Computed values

r²SCAN+rVV10 predicts that a polar o-phase (Pca21) HfO2 (100) film with 6 layers of metal ions and vacuum on both sides (polar axis c, with 1 NH3 taken up on each face per 25 Å² cell) (remark: not checked against measurements; sensitive to the arrangement of H; the k-mesh can miss a band edge) has an electron affinity Eea of the termination with the higher vacuum energy, using the bulk conduction band edge of 1.75 eV and a bulk-referenced electron affinity (lower-vacuum-level side) of 0.53 eV.
one-shot HSE06 on r²SCAN+rVV10 orbitals and geometries gives a free-standing (211) film of 5 cation layers cut from antipolar orthorhombic (Pbca) ZrO2 (indexed on a 10.1 × 5.3 × 5.1 Å cell, at +1.5% biaxial strain, bare) (remark: not checked against measurements; the k-mesh can miss a band edge) an Eea relative to the bulk conduction-band edge (mean of both sides) of 2.57 eV.
HSE06 on r²SCAN+rVV10 geometries predicts that a free-standing (100) film of 6 cation layers cut from monoclinic (P21/c) Hf0.5Zr0.5O2 (Hf and Zr in alternate planes, with 3 H2O taken up on each face per 27 Å² cell) (remark: not checked against measurements; some molecules are loosely bound and turn easily; sensitive to the arrangement of H; the k-mesh can miss a band edge) has an Eea relative to the bulk conduction-band edge (mean of both sides) of 1.95 eV.